First-principles data

## tetragonal La5GeS4 (#87)
r2SCAN+rVV10 results
average volume per atom: 26.4 Å^3/atom

## tetragonal HfTiRh4Zn2 (#123)
DFT-r2SCAN results
unscreened plasma energy of the conduction electrons: 2.59 eV
first (lowest) plasmon energy: 14.78 eV
plasmonic figure of merit −ε′/ε″ at 633 nm: 0.10
total solar absorptance of an opaque surface: 44 %
luminous transmittance of a 10 nm thick film: 35 %
width of the energy range where the principal components of Re ε differ in sign: 0.00 eV